First-principles data

At the r2SCAN+U level, hexagonal elpasolite Cs2NaCrF6 shows a mass density of 4.45 g/cm^3 and an energy relative to competing phases of -41 meV per atom.
According to r2SCAN+rVV10, As2Te2Se (R-3m, No. 166) has a mass density of 6.01 g/cm^3, an energy relative to competing phases of -1 meV per atom and a cohesive energy (E_coh) of 2.80 eV per atom.
At the r2SCAN level, Cu3Sn (Cmcm, No. 63) shows a mass density of 9.15 g/cm^3, an energy relative to competing phases of 30 meV per atom, a cohesive energy (E_coh) of 3.71 eV per atom and an electronic density of states at the Fermi level N(E_F) of 0.23 per eV per atom. Experimentally, Cu3Sn (phase not stated) has a density of 8.9 g/cm³ (298 K).
At the r2SCAN+rVV10 level, Nd3AsTe3 (I4_132, No. 214) shows a mass density of 6.18 g/cm^3 and an energy relative to competing phases of 57 meV per atom.
According to r2SCAN+rVV10, ordered RbSn0.25Ge0.25Si0.5 (I-4, No. 82) has a mass density of 3.50 g/cm^3, an energy relative to competing phases of 12 meV per atom and a cohesive energy (E_coh) of 2.78 eV per atom.
According to r2SCAN+rVV10, CsTbMo2O8 (Pccm, No. 49) has a mass density of 5.37 g/cm^3 and an energy relative to competing phases of -55 meV per atom.
According to r2SCAN+rVV10, Cs2Pt2In (C2/m, No. 12) has a mass density of 5.78 g/cm^3 and a cohesive energy (E_coh) of 3.48 eV per atom.
At the r2SCAN+rVV10 level, Hg4GeTe5 (P2_1, No. 4) shows a mass density of 7.15 g/cm^3, an energy relative to competing phases of 67 meV per atom and a cohesive energy (E_coh) of 2.03 eV per atom.
According to r2SCAN+U, BiCr8TiSn7As7O48 (C2, No. 5) has a mass density of 6.16 g/cm^3 and an energy relative to competing phases of 47 meV per atom.
According to LDA, RbTiO2 (R-3m) has a mass density of 5.48 g/cm^3, an energy relative to competing phases of 165 meV per atom and an electronic density of states at the Fermi level N(E_F) of 0.67 per eV per atom.
According to r2SCAN+rVV10, K2Zn7Sn2As8 (P-4m2, No. 115) has a mass density of 5.19 g/cm^3 and a cohesive energy (E_coh) of 2.69 eV per atom.
According to r2SCAN+rVV10, Hg2Cd5Zn2Te3Se6 (C2, No. 5) has a mass density of 6.25 g/cm^3, an energy relative to competing phases of 32 meV per atom and a cohesive energy (E_coh) of 2.52 eV per atom.
According to r2SCAN, KTi3Mo10S26 (P-6, No. 174) has a mass density of 3.38 g/cm^3, an energy relative to competing phases of 70 meV per atom, a cohesive energy (E_coh) of 4.77 eV per atom and an electronic density of states at the Fermi level N(E_F) of 0.15 per eV per atom.
At the r2SCAN+rVV10 level, GdBi15Te15Se16S (P1, No. 1) shows a mass density of 7.22 g/cm^3, an energy relative to competing phases of 67 meV per atom and a cohesive energy (E_coh) of 2.99 eV per atom.
At the rev-vdW-DF2 level, Ti2Mo3S (P4/nmm, No. 129) shows a mass density of 7.33 g/cm^3, an energy relative to competing phases of 94 meV per atom and an electronic density of states at the Fermi level N(E_F) of 0.53 per eV per atom.
According to r2SCAN, Nd2MgGeO6 (P21/c) has a mass density of 6.95 g/cm^3 and an energy relative to competing phases of -23 meV per atom.
According to r2SCAN, Ho3Ni6Al2 (Im-3m, No. 229) has a mass density of 8.72 g/cm^3, an energy relative to competing phases of -24 meV per atom and an electronic density of states at the Fermi level N(E_F) of 0.53 per eV per atom.
According to r2SCAN, CaLu2HfSe6 (C2, No. 5) has a mass density of 6.35 g/cm^3, an energy relative to competing phases of 68 meV per atom and a cohesive energy (E_coh) of 5.14 eV per atom.
At the r2SCAN+rVV10 level, Hf4C3Sb2 (P-3m1, No. 164) shows a mass density of 10.68 g/cm^3, an energy relative to competing phases of 6 meV per atom, a cohesive energy (E_coh) of 7.07 eV per atom and an electronic density of states at the Fermi level N(E_F) of 0.15 per eV per atom.
At the r2SCAN+rVV10 level, ZnIn3S4 (P3m1, No. 156) shows a mass density of 4.45 g/cm^3, an energy relative to competing phases of 171 meV per atom, a cohesive energy (E_coh) of 3.34 eV per atom and an electronic density of states at the Fermi level N(E_F) of 0.18 per eV per atom.
At the r2SCAN level, Hf5NbC6 (P3112) shows a mass density of 11.95 g/cm^3, an energy relative to competing phases of -4 meV per atom, a cohesive energy (E_coh) of 8.02 eV per atom and an electronic density of states at the Fermi level N(E_F) of 0.17 per eV per atom.
According to r2SCAN, chalcopyrite MgSnAs2 (I-42d) has a mass density of 4.40 g/cm^3, an energy relative to competing phases of -40 meV per atom and a cohesive energy (E_coh) of 3.09 eV per atom.
At the r2SCAN level, Ta4Ru5 (I4/mmm, No. 139) shows a mass density of 14.46 g/cm^3, an energy relative to competing phases of 88 meV per atom, a cohesive energy (E_coh) of 7.36 eV per atom and an electronic density of states at the Fermi level N(E_F) of 0.74 per eV per atom.
At the r2SCAN+D4 level, LiGeSeS (P2_1/c, No. 14) shows a mass density of 3.42 g/cm^3 and an energy relative to competing phases of 54 meV per atom.